DFT results

Task: estimate the PBE result for WS2 in Pa-3 (remark: doubtful: it includes the strain energy of another functional's geometry).
Answer: energy relative to the R3m structure 679.6 meV/atom

Q: What does PET-OMAD-S (machine-learned potential) give for Hf3Ge3N8 in R-3m (remark: without LO-TO splitting)?
A: The highest zone-center phonon frequency is 786 cm-1.

Q: What does PBEsol give for W2NbCN2 in P-6m2?
A: The density of states within about 0.2 eV of the Fermi level is 0.288 states/eV per atom.

Task: estimate the PBE result for TiSiO4 in F-43m.
Answer: formation energy -2.90 eV/atom

Task: estimate the PET-OMat-S (machine-learned potential) result for Pt6GeSi2 in P-6.
Answer: elastic constant C44 62.99 GPa, Poisson's ratio (Hill average) 0.407, longitudinal speed of sound in a polycrystal 3.932 km/s, transverse speed of sound in a polycrystal 1.560 km/s and elastic Debye temperature 212.6 K

Q: What does PET-OMat-S (machine-learned potential) give for NbTe4 in P4/mcc?
A: The shear modulus (Hill average) is 12.61 GPa, the Young's modulus (Hill average) is 32.30 GPa, the elastic constant C11 is 45.99 GPa, the elastic constant C12 is 9.91 GPa, the elastic constant C13 is 17.68 GPa and the elastic constant C33 is 38.40 GPa.

Task: estimate the PBE result for CdMnSSe in R3m (remark: not the ground state; doubtful).
Answer: density of states within about 0.2 eV of the Fermi level 0.126 states/eV per atom and spin polarisation near the Fermi level 49.09 %

Q: What does PET-OMat-S (machine-learned potential) give for Cr2W3N5 in P-6m2?
A: The formation energy is -0.36 eV/atom.

Q: What does r2SCAN give for TiZrN2O in Cc (-1% biaxial strain in the (001) plane)?
A: The hole mass (harmonic mean over directions) is 1.561 m_e.

Task: estimate the TPSS result for MoCrB8 in C2/m (at 9 GPa).
Answer: density of states within about 0.2 eV of the Fermi level 0.097 states/eV per atom

Task: estimate the PET-OMat-S (machine-learned potential) result for Ga3V3N8 in Pm (-1.5% uniaxial strain along [001]).
Answer: energy relative to the unstrained cell 0.685 meV/atom and uniaxial stress, positive in tension -1.066 GPa

Q: What does r2SCAN give for BiIn2Ni6Sb in Pmm2 (-0.5% biaxial strain in the (100) plane)?
A: The volume is 15.7 Å³/atom.

Task: estimate the SCAN result for CaBaNI in Pmm2.
Answer: density of states within about 0.2 eV of the Fermi level 0.059 states/eV per atom

Q: What does SCAN give for SnGeO2 in P4/nmm (+1.5% biaxial strain in the (001) plane)?
A: The calculated band gap is 1.10 eV.

Task: estimate the PBEsol result for InNaS2 in R-3m (+2% biaxial strain in the (0001) plane).
Answer: lowest optical phonon at the zone centre (negative if imaginary) 117.8 cm⁻¹, mean electronic relative permittivity 6.114 and long-wavelength refractive index (mean over directions) 2.473

Task: estimate the r2SCAN result for Nb4TaN5 in Amm2 (+1.6% biaxial strain in the (001) plane).
Answer: longest distance from N to its first shell of neighbours 2.265 Å and strain normal to the (001) plane -0.885 %